Within HISS, Sr3Ga2Se6 (I4/mmm) is found to have a DOS within ~0.4 eV of E_F of 0.134 states/eV per atom.
GaInCu₂Se₂S₂ (Fmm2, #42) was studied in PBEsol, where its wavenumber of the lowest-lying optical phonon at the Brillouin zone centre (negative if imaginary) equals 58.80 cm-1.